DFT results

Within DFT-r2SCAN, AgInSn2S6 [C2/m] (remark: without LO-TO splitting) is found to have a highest Γ-point phonon frequency of 312 1/cm.

Be1 F1 O3 P1 [R3, no. 146] was studied in DFT-r2SCAN (remark: without LO-TO splitting), where its highest Γ-point phonon frequency equals 1316 1/cm.

As2 Ge1 Te4 [R-3m, no. 166] was studied in r2SCAN+rVV10 (remark: without LO-TO splitting), where its highest Γ-point phonon frequency equals 197 1/cm.

Within r2SCAN+rVV10, AlPO$_4$-34 [R-3, no. 148] (remark: without LO-TO splitting) is found to have a highest Γ-point phonon frequency of 1256 1/cm.